Computed values

[PBE] TiNbCN (11-20) (R3m), 7.7 Å thick film: electron work function = 3.56 eV
[PBE] ordered Si1.5Ge0.5C (100) (C2), 5.1 Å thick film (remark: doubtful): electron work function = 4.98 eV
[r²SCAN] CoNiSi2 (010) (Pmc21), 17.2 Å thick film: electron work function = 4.17 eV
[PBEsol] titanium aluminide (010) (C2/m), 13.2 Å thick film: electron work function = 3.51 eV